DFT results

r2SCAN+SOC run on Cr₂W₂CN₃ (No. 187) finished: DOS near E_F (about ±0.4 eV) = 0.556 states/eV per atom
HSE run on Al₅GaP₃Sb₃ (No. 25), neutral antisite phosphorus on the aluminum sublattice (next to 4 P), vs. pure elements, 24 atoms/cell (remark: doubtful: it includes the strain energy of another functional's geometry) finished: E_form = 3.30 eV
r2SCAN+SOC run on Ag₈Sc(110) (No. 139), t_film = 12.2 Å finished: γ_surf = 0.93 J/m2
r²SCAN run on BiZnFr, slab model of the (112̄0) surface, ca. 9 Å thick, outermost bismuth exchanged for phosphorus finished: electron affinity = 2.08 eV
rMS-RPBEl run on Rh₅Nb, slab model of the (100) surface, ca. 8 Å thick, outermost niobium exchanged for tantalum finished: workfunction = 4.66 eV
TASK run on Al₃Ga₂In₂Sb₇ (No. 44) finished: calculated widest band gap in the vicinity of the Fermi level = 1.301 eV, calculated energy gap between occupied and unoccupied states = 1.301 eV
r²SCAN run on AlGa₃PAs₃ (No. 7), aluminum-site tin, 1/4 substitution finished: substitution energy E_sub = 1.41 eV
GGA-PBEsol run on AlGaIn₂P₄ (No. 156), neutral antisite aluminum on the indium sublattice (site 1 of 2), vs. pure elements, 32 atoms/cell finished: E_form = -0.84 eV